Crystal, Space group, System, Theory, Remark, Result
wurtzite AlN, -, "point defect Pt_Al, charge -3, Pt relaxed off the site, no free-carrier scattering, 1e20 defects/cm³", PBEsol (partly with r2SCAN force constants) + T-matrix and Boltzmann transport, the same calculation in r2SCAN missed its lab check on dopants that give free carriers; the defect's scattering is probably a little low, lattice thermal conductivity at 300 K (perpendicular to c) 66.3 W/(m K); lattice thermal conductivity at 300 K (along c) 75.9 W/(m K)
YAl₃N₄, Cm, "point defect Hf_Y, an ordered alloy", DD-RSH-CAM, a further charge may be stable; this method missed its lab check, highest stable charge 1 e; lowest stable charge 0.00 e
beta-Si₃N₄, P6₃/m, point defect Ta_Si, hybrid DFT (HSE06), this charge state isn't settled, "distance from the Ta atom to its nearest neighbour, N (charge +1) 1.91 Å; displacement of the Ta atom from the lattice site (charge +1) 0.13 Å; distance from the Ta atom to its nearest neighbour, N (charge 0) 1.94 Å; displacement of the Ta atom from the lattice site (charge 0) 0.25 Å; distance from the Ta atom to its nearest neighbour, N (charge -1) 1.93 Å; displacement of the Ta atom from the lattice site (charge -1) 0.35 Å"
WSi₂, I4/mmm, point defect W_Si, DFT (r2SCAN), -, relaxation volume (225-site supercell) 7.9 Å³; distance from the defect atom to the nearest Si atom 2.61 Å; Bader charge of the W defect atom 0.39 e